DFT results

r2SCAN ΔSCF on HSE06 geometries gives a Si atom (bonded to 1 F at 1.58 Å and 3 O at 1.61 Å; bonded to the added F; 5.7 Å into the amorphous SiO2 from the other interface) at a Si dangling bond (backed by three O) with added F (charge 0; 5.6 Å into the amorphous SiO2 from the interface) in a stack of nitrogen-containing SiO<sub>2</sub> on the (001) surface of silicon (remark: atoms' shifts narrowly missed their lab check; one small model of the interface; the frozen core made Si's shifts 12% too large in test molecules; includes this model's interface dipole) a Si 2p BE shift (zero at the mean line inside defect-free Si) of 4.59 eV.
LAK on r2SCAN geometries predicts that an H atom (neighbours Zn at 1.75 Å (which has 4 O), Ga at 1.80 Å (4 O), In at 2.40 Å (4 O); nearest O at 2.52 and 2.55 Å) at an O vacancy with one H 3.5 Å away (charge 0; as H on metal; the missing O was bonded to 2 In, 1 Ga and 1 Zn; the metals nearest to the vacant site are Zn at 1.9 Å, In at 1.9 Å, Zn at 2.7 Å, In at 2.7 Å and In at 3.5 Å) in a-InGaZnO (In:Ga:Zn = 4:1:1) (remark: not checked against measurements; a learned potential made the glass; it may ionize in a larger cell; this form is never the stable one in HSE06) has an A<sub>iso</sub>(¹H) of 31.6 MHz, a smallest-magnitude principal value of the ¹H hyperfine tensor of 30.0 MHz, a second-strongest principal hyperfine coupling to the hydrogen-1 nucleus of 30.2 MHz and a strongest principal hyperfine coupling to the hydrogen-1 nucleus of 34.6 MHz.